1. orthorhombic Zr2WO4(PO4)2 (ZWP) (No. 60), substitutional aluminum on the zirconium site, growth conditions most conducive to defect formation: r2SCAN with HSE06 band edges (remark: further charges may be stable) formation energy with Fermi level at valence band top (charge 0) 2.02 eV, formation energy with Fermi level at valence band top (charge -1) 3.83 eV
2. rock salt lead(II) sulfide, interstitial lead, growth conditions most conducive to defect formation: r2SCAN+rVV10 with HSE06 band edges (remark: further charges may be stable) formation energy with Fermi level at valence band top (charge +2) 1.40 eV, formation energy with Fermi level at valence band top (charge 0) 2.88 eV